amorphous In-Zn-O with In:Zn = 2:1, In atom (bonded to 5 O; 3.95 Å from the defect) at interstitial H (charge -1; as H on metal; nearest metals Zn at 1.7 Å, In at 2.1 Å, In at 3.0 Å, Zn at 3.3 Å and In at 3.9 Å) | HSE06 on r²SCAN geometries (remark: such values missed their lab check, which had only other elements; a learned potential made the glass; usually not the lowest form at this charge) | quadrupole coupling C_Q of ¹¹⁵In 184 MHz
o-HfO2 (space group Pca2_1), complex of a Ti substitutional on Hf and a H interstitial (Ti_Hf–H_i), charge +2, spin 1/2, about C1 symmetry, nucleus: Hf with 7 O at 2.11 to 2.22 Å, 2.16 Å from the atom with the most spin | PBEsol on HSE06 geometries (remark: the electron may be partly the host's own) | net spin on the atom (in its Voronoi cell) -0.005 electrons
interstitially incorporated Ru in H-containing amorphous SiBCN (8% H), net charge +1, Fermi energy at midgap, cell average over ground-state sites | PBEsol on r²SCAN geometries (remark: not checked against measurements; the glass is a bond-switching model; the guest binds to a flaw of the glass in some cells; the glass settled further in some cells; charge or spin leaves the guest in some cells) | solution energy (against bulk Ru) 2.02 eV
cubic Sc2O3, complex of a Mg substitutional on Sc and an O-site vacancy (MgSc–VO), minimum-energy configuration at every charge state | DD-r²SCAN (remark: not checked against measurements) | relaxation volume (charge +1, Fermi level at the valence band top) -0.4 Å³ | relaxation volume (charge +1, Fermi level at the conduction band bottom) 0.9 Å³ | slope of the formation energy with tensile biaxial strain in the (001) plane (charge +1, Fermi level at the valence band top, minimum over orientations) -2 meV/% | slope of the formation energy with tensile biaxial strain in the (001) plane (charge +1, Fermi level at the valence band top, maximum over orientations) 12 meV/% | slope of the formation energy with tensile strain under uniaxial stress along [110] (charge +1, Fermi level at the valence band top, minimum over orientations) -27 meV/% | slope of the formation energy with tensile strain under uniaxial stress along [110] (charge +1, Fermi level at the valence band top, maximum over orientations) 33 meV/%